{"compound": "free pair of neutral arsenic atoms", "system": "lowest electronic state found, relative to the separate atoms", "method": "scalar-relativistic CCSD(T)", "remark": "not checked against measurements", "two-body interaction energy at 1.3 Å separation [eV]": 28.64, "two-body interaction energy at 1.4 Å separation [eV]": 16.80, "two-body interaction energy at 1.5 Å separation [eV]": 8.863, "two-body interaction energy at 1.6 Å separation [eV]": 3.631, "two-body interaction energy at 1.8 Å separation [eV]": -1.781, "two-body interaction energy at 2 Å separation [eV]": -3.503}